{"formula": "CaHe2SnF6", "sg": "Fm-3m", "xc": "GGA-PBEsol", "lowest optical phonon at the zone centre (negative if imaginary) [cm⁻¹]": 41.38, "mean electronic relative permittivity": 1.972, "long-wavelength refractive index (mean over directions)": 1.404, "birefringence (extraordinary less ordinary index)": 0.000}